Simulation summary

r2SCAN gives Cu1 Mn1 Zn2 (space group Fm-3m) a Js of 0.83 T and a spin polarization P at the Fermi energy of -22 %.
r2SCAN gives Ca2 N1 Ru1 Zn1 (space group P4/mmm) a ⟨q_Bader⟩(Ca) of 1.36 e, a ⟨q_Bader⟩(Ru) of -0.36 e, a ⟨q_Bader⟩(Zn) of -0.89 e and a ⟨q_Bader⟩(N) of -1.46 e.
r²SCAN+U predicts that Cd1 Cl8 In2 U1 (space group P2/m) has a Nv at 300 K of 2.9e+19 per cm³, a spacing between the uppermost valence band and the next one of like spin of 0.54 eV and a separation of the valence-band edges of the two spin channels of 0.15 eV.
r2SCAN predicts that Ca3 Sc1 Se6 Y2 (space group C2/m) has an electric field gradient (EFG) Vzz at yttrium nuclei of -0.26 ×10²¹ V/m², a (Vxx − Vyy)/Vzz at the Y site of 0.18, an electric field gradient (EFG) Vzz at scandium nuclei of -0.34 ×10²¹ V/m², a (Vxx − Vyy)/Vzz at the Sc site of 0.20, a magnitude of CQ(Sc) of 1.83 MHz and a highest NQR transition frequency for Sc of 0.390 MHz.